Computed values

[r2SCAN] Zr2Pt2GePb in R3m: ΔE_f = -1.0 eV per atom
[HSE06] Hf-Ru-Pd-Ga compound HfRuPdGa in I-4m2: theoretical E_g = 0.0 eV
[r2SCAN] Cs2CaH2F2 in I4/mmm (remark: without LO-TO splitting): maximum zone-center phonon frequency (no LO-TO splitting) = 928 cm-1
[PBEsol] cobalt titanium nickel nitride CoTiNi2N in P4/mmm (remark: doubtful): longitudinal sound velocity v_l (polycrystalline) = 6.152 km/s, speed of sound (shear waves, polycrystal) = 2.269 km/s, elastic Debye temperature θ_D = 349.5 K
[PET-OMAD-S (machine-learned potential)] Cr-Ru compound Cr4Ru in I4/m, -1% isotropic strain within the (001) plane: V/N = 12 Å^3/atom
[HSE06] wolframite-type ScTaO4, +1.5% isotropic strain within the (010) plane (remark: without LO-TO splitting): maximum zone-center phonon frequency (no LO-TO splitting) = 825 cm-1
[PBEsol] Ba2ScAsO6 in Fm-3m: bulk elastic modulus = 160 GPa
[r2SCAN+SOC] Cd-Zn compound Cd2Zn3 in P-3m1: V/N = 19 Å^3/atom
[r2SCAN+rVV10] LaBiO2I2 in P4mm: ΔE_f = -2.2 eV per atom
[HSE06] KNa2BiBr6 in R3, +1.6% biaxial strain in the (0001) plane: V/N = 35 Å^3/atom
[HSE06] AgBiOTe in Cmme, 1.5 GPa (remark: without LO-TO splitting): maximum zone-center phonon frequency (no LO-TO splitting) = 398 cm-1
[GAM] InGaBP3 in P63mc, -3% isotropic strain within the (0001) plane (remark: without LO-TO splitting): maximum zone-center phonon frequency (no LO-TO splitting) = 732 cm-1